beta-Zn$_{2}$V$_{2}$O$_{7}$ (C2/m, monoclinic), hole carriers by HSE06+SOC → 300 K Seebeck coefficient when doped to 1e+18 carriers per cubic centimeter 654 uV/K, 300 K Seebeck coefficient when doped to 1e+19 carriers per cubic centimeter 456 uV/K, 300 K Seebeck coefficient when doped to 1e+20 carriers per cubic centimeter 261 uV/K, 300 K Seebeck coefficient when doped to 1e+21 carriers per cubic centimeter 102 uV/K
chalcopyrite MgSnAs2 (I-42d), at 600 K by r²SCAN+rVV10 → phonon frequency at 50% of cumulative κ$_{lat}$ (grain size 100 nm) 46 cm⁻¹, phonon frequency at 90% of cumulative κ$_{lat}$ (grain size 100 nm) 111 cm⁻¹